Measurements on unstrained LiNbO3 (R3c) find a smallest direct gap of 3.8 eV (single crystal, optical absorption). HSE predicts that ilmenite lithium metaniobate (+4.5% shear, axes [1-100] and [11-20]) has a theoretical minimum direct band gap of 5.457 eV, an energy difference ΔE with respect to the unstrained lattice of 4.036 meV per atom and a shear stress τ of 2.544 GPa.
PBE0 predicts that Zn2ScNO2 (space group Cmc21) has a cell volume per atom of 12.5 Å^3/atom.
PET-MAD-S 1.6 (machine-learned potential) predicts that cubic Zr3MgC (space group No. 221) has a bulk modulus of 118 GPa.
GGA-PBEsol predicts that tetragonal Zn2Hg2MgSe5 (space group No. 119) has a lowest zone-center optical phonon frequency (negative if imaginary) of 17.68 cm-1.
r2SCAN+rVV10 gives PbNb2O6 (space group C2/m) (-3% biaxial strain in the (001) plane) a theoretical minimum direct band gap of 3.288 eV.
SCAN predicts that trigonal AlSc2N3 (space group No. 164) ((0001) plane strained biaxially by -0.5%) has an energy difference ΔE with respect to the unstrained lattice of 1.034 meV per atom and a ⟨σ_∥⟩ (tension positive) of -2.902 GPa.
HSE gives monoclinic FeMn3B4 (space group No. 6) (remark: doubtful) a cell volume per atom of 9.0 Å^3/atom.
PET-OMAD-S (machine-learned potential) gives tetragonal Bi2Ru2ZrHf (space group No. 115) a cell volume per atom of 21.5 Å^3/atom.